DFT results

CdZnSSe (space group Pmm2) (+1.2% uniaxial strain along [010]) was studied in PBEsol, where its harmonic average of the effective mass of holes over crystal directions equals 0.232 mₑ, its strain-induced change in total energy equals 0.567 meV/atom and its σ_uniaxial (tensile > 0) equals 0.747 GPa.
Within PBEsol, PbVO3 (space group P4mm) (remark: doubtful: the gap is so narrow that the bands may be inverted) is found to have a harmonic average of the effective mass of holes over crystal directions of 3.960 mₑ.
Within LDA, In4HfZrSi2O14 (space group Cm) is found to have a harmonic average of the effective mass of holes over crystal directions of 2.557 mₑ.
Within PBEsol, 21R-SiC (space group R3m) (+1.5% uniaxial strain along [0001]) is found to have a harmonic average of the effective mass of holes over crystal directions of 0.699 mₑ, a strain-induced change in total energy of 3.777 meV/atom and a σ_uniaxial (tensile > 0) of 7.808 GPa. Experimentally, unstrained SiC (phase not stated) has a hole mass of 1 m_e.
Within optB88-vdW, PbSiP2 (space group R3m) (remark: doubtful) is found to have a harmonic average of the effective mass of holes over crystal directions of 0.473 mₑ.
Within PBEsol, B1 sodium iodide (-0.5% biaxial strain in the (111) plane) is found to have a harmonic average of the effective mass of holes over crystal directions of 0.734 mₑ, a strain-induced change in total energy of 0.146 meV/atom and a direction-averaged in-plane stress σ_ip (positive for tension) of -0.136 GPa.
Within PBE, Ta3SbO10 (space group Pm) (+2.25% uniaxial strain along [010]) (remark: doubtful) is found to have a harmonic average of the effective mass of holes over crystal directions of 2.292 mₑ.
MgCdZn8O10 (space group P3m1) was studied in MS2, where its harmonic average of the effective mass of holes over crystal directions equals 0.754 mₑ.
Within r2SCAN, Pb2ZrTiO6 (PZT 50/50) (space group Pmm2) (+4.5% biaxial strain in the (001) plane) (remark: doubtful: the cells may differ in a second way, such as a distortion that only some of them made, so their differences needn't come from the stated change) is found to have a harmonic average of the effective mass of holes over crystal directions of 0.566 mₑ.
BaPbZr2O6 (space group I4mm) was studied in PBEsol, where its harmonic average of the effective mass of holes over crystal directions equals 1.051 mₑ.
CuSbCl4 (space group P2/m) was studied in LDA (remark: doubtful), where its harmonic average of the effective mass of holes over crystal directions equals 1.048 mₑ.
MgCdZn2O4 (space group Amm2) was studied in PBEsol+D3(BJ), where its harmonic average of the effective mass of holes over crystal directions equals 0.463 mₑ.
ScNbO4 (scandium niobate) (space group P-4m2) (on the lattice of YNbO4) was studied in PBE (remark: doubtful), where its harmonic average of the effective mass of holes over crystal directions equals 1.780 mₑ.
ordered K0.5Na0.5Br (space group P-3m1) was studied in PBEsol, where its harmonic average of the effective mass of holes over crystal directions equals 1.084 mₑ.
Within r2SCAN, Sr2HfTiO6 (space group P4/m) is found to have a harmonic average of the effective mass of holes over crystal directions of 1.271 mₑ.
Within PBEsol, SrCaSn2O6 (space group Fm-3m) (remark: doubtful) is found to have a harmonic average of the effective mass of holes over crystal directions of 1.002 mₑ.
Within PBE, Pb2BiTaO6 (space group R-3) (+2% uniaxial strain along [11-20], other dimensions held) (remark: doubtful) is found to have a harmonic average of the effective mass of holes over crystal directions of 0.512 mₑ.
In3Se2S (space group Cm) was studied in PBE+D3(BJ), where its harmonic average of the effective mass of holes over crystal directions equals 0.153 mₑ.
TiSi2O6 (space group C2) (+1% uniaxial strain along [010]) was studied in LAK, where its harmonic average of the effective mass of holes over crystal directions equals 2.812 mₑ, its strain-induced change in total energy equals 0.067 meV/atom and its σ_uniaxial (tensile > 0) equals 0.539 GPa.
ordered Ga0.5Al1.5O3 (space group R3) (+2.4% biaxial strain in the (0001) plane, other dimensions held) was studied in PBE, where its harmonic average of the effective mass of holes over crystal directions equals 2.078 mₑ, its strain-induced change in total energy equals 17.14 meV/atom and its direction-averaged in-plane stress σ_ip (positive for tension) equals 12.43 GPa.
AlB3N2P2 (space group Pmm2) was studied in LDA, where its harmonic average of the effective mass of holes over crystal directions equals 0.338 mₑ.
Within PBEsol, BaSrTi2O6 (BST50) (space group Fm-3m) (remark: doubtful) is found to have a harmonic average of the effective mass of holes over crystal directions of 1.125 mₑ.
Within WC, Al3PAsSb (space group Imm2) is found to have a harmonic average of the effective mass of holes over crystal directions of 0.236 mₑ.
Within PBE, Cs2Ge2Cl3Br3 (space group Cm) (at 1 GPa) is found to have a harmonic average of the effective mass of holes over crystal directions of 0.105 mₑ.
Within GLLB-SC, ScAlO3 (scandium aluminate) (space group R3c) is found to have a harmonic average of the effective mass of holes over crystal directions of 1.100 mₑ.
Within LDA, CsRbTeI6 (space group F-43m) (remark: doubtful) is found to have a harmonic average of the effective mass of holes over crystal directions of 0.692 mₑ.
beta-sodium hydrogen sulfate was studied in SCAN (remark: doubtful), where its harmonic average of the effective mass of holes over crystal directions equals 8.263 mₑ.
Sr2AlBiO6 (space group Fm-3m) was studied in PBEsol (remark: doubtful: the gap is so narrow that the bands may be inverted), where its harmonic average of the effective mass of holes over crystal directions equals 0.928 mₑ.
In3GaAl2P6 (space group P3m1) was studied in PBEsol, where its harmonic average of the effective mass of holes over crystal directions equals 0.252 mₑ, its Hill-averaged shear modulus G_H equals 38.43 GPa, its Hill-averaged Young's modulus equals 98.47 GPa, its elastic modulus C11 equals 132.1 GPa and its elastic modulus C12 equals 48.45 GPa.
Within PBE+D3(BJ), alpha-TiNBr (space group Pmmn) (+0.75% biaxial strain in the (001) plane) (remark: doubtful) is found to have a harmonic average of the effective mass of holes over crystal directions of 0.274 mₑ.
Within GFN1-xTB (tight binding), WMoS2Se2 (space group P-6m2) (remark: doubtful: it relaxed to a cell whose proportions differ from the given one's by over 8%) is found to have a harmonic average of the effective mass of holes over crystal directions of 1.087 mₑ.
Within PBEsol, HfMoO5 (space group Pm) (+1.5% biaxial strain in the (001) plane) is found to have a harmonic average of the effective mass of holes over crystal directions of 2.063 mₑ, a strain-induced change in total energy of 4.551 meV/atom and a direction-averaged in-plane stress σ_ip (positive for tension) of 3.929 GPa.